First-principles data

Q: What does PBE give for ordered Ga0.5Al0.5P(100) in P-4m2 (slab thickness = 5.8 Å)?
A: The E_vac − E_CBM is 5.03 eV.